Calculations on the Na_Zn defect in indium gallium zinc oxide (space group R3m) (ordered model, q = -1, n_def = 1×10²⁰ cm⁻³, T = 300 K, BTE-RTA without phonon-carrier scattering) with HSE06 (partly with r²SCAN force constants) + T-matrix and Boltzmann transport (remark: the same calculation in r2SCAN missed its lab check on dopants that give free carriers; the defect's scattering is probably a little low; the change in the bonds probably reaches beyond the atoms calculated; the real, disordered material conducts heat much less well) yield a phonon frequency f_50 at 50% of the accumulated κ_ph of 1.7 THz and a cutoff phonon mean free path for 50% accumulation of κ_lat of 180 nm.
Calculations on the Sn_Al defect in zinc-blende aluminum antimonide (BTE-RTA, T = 300 K, q = +1, n_def = 1e20 cm⁻³, carrier-phonon scattering not included) with r²SCAN + T-matrix and Boltzmann transport (remark: this method missed its lab check on dopants that give free carriers; the defect's scattering is probably a little low) yield a phonon frequency f_50 at 50% of the accumulated κ_ph of 1.5 THz and a cutoff phonon mean free path for 50% accumulation of κ_lat of 190 nm.
Calculations on the W_Ga defect in monoclinic gallium oxide (BTE-RTA at 300 K, defect density 1e20 cm⁻³, oct. Ga site, defect charge +3, no ph-e scattering) with HSE06 (partly with r²SCAN force constants) + T-matrix and Boltzmann transport (remark: the same calculation in r2SCAN missed its lab check on dopants that give free carriers; the defect's scattering is probably a little low; the change in the bonds probably reaches beyond the atoms calculated) yield a phonon frequency f_50 at 50% of the accumulated κ_ph of 2.3 THz and a cutoff phonon mean free path for 50% accumulation of κ_lat of 25 nm.
With PBEsol (partly with r²SCAN force constants) + T-matrix and Boltzmann transport, we obtain for the B_i defect in 4H-silicon carbide (space group P63mc) (4H polytype, +3 charge state, defect concentration 1×10²⁰ cm⁻³, free-carrier scattering neglected, RTA at 300 K) (remark: the same calculation in r2SCAN missed its lab check on dopants that give free carriers; the defect's scattering is probably a little low; from a small supercell, whose images affect the defect strongly) a phonon frequency f_50 at 50% of the accumulated κ_ph of 3.9 THz and a cutoff phonon mean free path for 50% accumulation of κ_lat of 1100 nm.
Calculations on the F_P defect in zinc-blende boron phosphide (space group F-43m) (+1 charge state, 1 unpaired spin, F displaced from the lattice site, 1×10²⁰ defects per cm³, at 300 K, within the relaxation time approximation, without phonon-carrier scattering) with PBEsol (partly with r²SCAN force constants) + T-matrix and Boltzmann transport (remark: the same calculation in r2SCAN missed its lab check on dopants that give free carriers; leaves out scattering by the defect's spin or reorientation; from a small supercell, whose images affect the defect strongly) yield a phonon frequency f_50 at 50% of the accumulated κ_ph of 2.6 THz and a cutoff phonon mean free path for 50% accumulation of κ_lat of 800 nm.
With PBEsol (partly with r²SCAN force constants) + T-matrix and Boltzmann transport, we obtain for the Cu_i defect in zinc-blende indium arsenide (space group F-43m) (BTE-RTA, T = 300 K, q = +1, n_def = 1e20 cm⁻³, carrier-phonon scattering not included) (remark: the same calculation in r2SCAN missed its lab check on dopants that give free carriers; the defect's scattering is probably a little low; the host's gap nearly or wholly closes in this functional) a phonon frequency f_50 at 50% of the accumulated κ_ph of 0.84 THz and a cutoff phonon mean free path for 50% accumulation of κ_lat of 370 nm.
With HSE06 (partly with r²SCAN force constants) + T-matrix and Boltzmann transport, we obtain for the Sn_Ge defect in α-germanium (1e20 neutral defects per cm³ at 300 K, in the relaxation time approximation) (remark: the same calculation in r2SCAN missed its lab check) a phonon frequency f_50 at 50% of the accumulated κ_ph of 1.3 THz and a cutoff phonon mean free path for 50% accumulation of κ_lat of 730 nm.
Calculations on the Si_Al defect in α-alumina (space group R-3c) (BTE-RTA, T = 300 K, q = -1, n_def = 1e20 cm⁻³, carrier-phonon scattering not included) with HSE06 (partly with r²SCAN force constants) + T-matrix and Boltzmann transport (remark: the same calculation in r2SCAN missed its lab check on dopants that give free carriers; the defect's scattering is probably a little low) yield a phonon frequency f_50 at 50% of the accumulated κ_ph of 3.9 THz and a cutoff phonon mean free path for 50% accumulation of κ_lat of 48 nm.
Calculations on the Mo_Al defect in wurtzite aluminum nitride (space group P63mc) (300 K, defect conc. 1E20/cm3, q = +1, 2 unpaired e⁻, relaxation-time approx., excl. free-carrier scattering) with HSE06 (partly with r²SCAN force constants) + T-matrix and Boltzmann transport (remark: the same calculation in r2SCAN missed its lab check on dopants that give free carriers; the defect's scattering is probably a little low; leaves out scattering by the defect's spin or reorientation) yield a phonon frequency f_50 at 50% of the accumulated κ_ph of 5.9 THz and a cutoff phonon mean free path for 50% accumulation of κ_lat of 80 nm.
With r²SCAN + T-matrix and Boltzmann transport, we obtain for Ge on Be's site in wurtzite BeO (space group P63mc) (neutral, 1e20 defects/cm³, 300 K, relaxation-time approximation) (remark: this method missed its lab check) a phonon frequency f_50 at 50% of the accumulated κ_ph of 11 THz and a cutoff phonon mean free path for 50% accumulation of κ_lat of 30 nm.
With r²SCAN + T-matrix and Boltzmann transport, we obtain for the Ge_P defect in 3C-gallium phosphide (BTE-RTA, T = 300 K, q = -1, n_def = 1e20 cm⁻³, carrier-phonon scattering not included) (remark: this method missed its lab check on dopants that give free carriers; the defect's scattering is probably a little low) a phonon frequency f_50 at 50% of the accumulated κ_ph of 1.8 THz and a cutoff phonon mean free path for 50% accumulation of κ_lat of 650 nm.
Calculations on V on In's site in bixbyite In2O3 (space group Ia-3) (C2-symmetric In site, charge +2, no free-carrier scattering, 1e20 defects/cm³, 300 K, relaxation-time approximation) with r²SCAN + T-matrix and Boltzmann transport (remark: this method missed its lab check on dopants that give free carriers; the defect's scattering is probably a little low) yield a phonon frequency f_50 at 50% of the accumulated κ_ph of 1.3 THz and a cutoff phonon mean free path for 50% accumulation of κ_lat of 130 nm.
With HSE06 (partly with r²SCAN force constants) + T-matrix and Boltzmann transport, we obtain for the S_O defect in rock-salt magnesium oxide (1e20 neutral defects per cm³ at 300 K, in the relaxation time approximation) (remark: the same calculation in r2SCAN missed its lab check) a phonon frequency f_50 at 50% of the accumulated κ_ph of 5.4 THz and a cutoff phonon mean free path for 50% accumulation of κ_lat of 41 nm.
Calculations on the Te_C defect in carbon (space group Fd-3m) (-1 charge state, 1 unpaired spin, Te displaced from the lattice site, 1×10²⁰ defects per cm³, at 300 K, within the relaxation time approximation, without phonon-carrier scattering) with HSE06 (partly with r²SCAN force constants) + T-matrix and Boltzmann transport (remark: the same calculation in r2SCAN missed its lab check on dopants that give free carriers; leaves out scattering by the defect's spin or reorientation; from a small supercell, whose images affect the defect strongly) yield a phonon frequency f_50 at 50% of the accumulated κ_ph of 4.8 THz and a cutoff phonon mean free path for 50% accumulation of κ_lat of 230 nm.
Calculations on the Re_In defect in ZB indium phosphide (1e20 neutral defects per cm³ at 300 K, in the relaxation time approximation) with r²SCAN + T-matrix and Boltzmann transport (remark: this method missed its lab check) yield a phonon frequency f_50 at 50% of the accumulated κ_ph of 1.3 THz and a cutoff phonon mean free path for 50% accumulation of κ_lat of 520 nm.
Calculations on the As_Zr defect in m-zirconia (BTE-RTA, T = 300 K, q = -1, n_def = 1e20 cm⁻³, carrier-phonon scattering not included) with r²SCAN + T-matrix and Boltzmann transport (remark: this method missed its lab check on dopants that give free carriers; the defect's scattering is probably a little low; the host's anharmonic force constants fit less well than usual) yield a phonon frequency f_50 at 50% of the accumulated κ_ph of 2.7 THz and a cutoff phonon mean free path for 50% accumulation of κ_lat of 27 nm.